Computed values

| Compound | Case | Theory | Remark | Initial-state In 1s binding-energy shift (relative to its element's mean in the defect-free film) [eV] | Initial-state In 1s binding-energy shift (relative to the same atom without the defect) [eV] |
|---|---|---|---|---|---|
| amorphous In$_{2}$O$_{3}$ | In atom (bonded to 6 O; 3.84 Å from the defect) at interstitial H (charge -1; as H on metal; nearest metals In at 1.9 Å, In at 1.9 Å, In at 2.6 Å, In at 2.6 Å and In at 3.8 Å) | DFT-r2SCAN | not checked against measurements; a learned potential made the glass; usually not the lowest form at this charge; without the cell's charged background, about 0.2 eV higher per unit of positive charge; with the core hole its sign may differ | -0.15 | -0.03 |
| amorphous indium-gallium oxide (3:1 In:Ga) | In atom (with a share of the trapped electrons; neighbours O at 2.10, 2.12, 2.21, 2.30 and 2.40 Å; nearest metal In at 2.80 Å; 2.69 Å from the defect) at interstitial H (charge -1; as a hydroxyl; nearest metals In at 2.7 Å, In at 2.7 Å, In at 2.7 Å, In at 2.8 Å and In at 2.9 Å) | DFT-r2SCAN | not checked against measurements; a learned potential made the glass; it may ionize in a larger cell; metals trap two of the electrons, and in HSE06 such forms are almost never as stable as charge +1; without the cell's charged background, about 0.2 eV higher per unit of positive charge; with the core hole its sign may differ | -0.12 | 0.20 |
| amorphous In-Ga-Zn oxide (In:Ga:Zn = 3:1:2) | In atom (bonded to 6 O; 3.94 Å from the defect) at an O vacancy (charge +2; the missing O was bonded to 1 In and 2 Zn; nearest metals Zn at 2.2 Å, In at 2.6 Å, Zn at 2.9 Å, Zn at 3.2 Å and In at 3.2 Å) | DFT-r2SCAN | not checked against measurements; a learned potential made the glass; without the cell's charged background, about 0.2 eV higher per unit of positive charge; with the core hole its sign may differ | -0.61 | -0.26 |
| amorphous indium-zinc oxide (1:1 In:Zn) | In atom (bonded to 5 O and 1 H; to 5 O without the defect; 1.96 Å from the defect) at interstitial H (charge -1; as H on metal; nearest metals In at 2.0 Å, In at 2.0 Å, Zn at 2.8 Å, In at 2.9 Å and In at 3.8 Å) | DFT-r2SCAN | not checked against measurements; a learned potential made the glass; usually not the lowest form at this charge; without the cell's charged background, about 0.2 eV higher per unit of positive charge; with the core hole its sign may differ | 0.23 | -0.24 |